First-principles data

Y2Ni2AlGa3 (Cm) by r2SCAN meta-GGA -> mean nearest-neighbour (NN) distance of gallium for a coordination number of 4 2.508 angstrom, mean nearest-neighbour (NN) distance of aluminum for a coordination number of 4 2.491 angstrom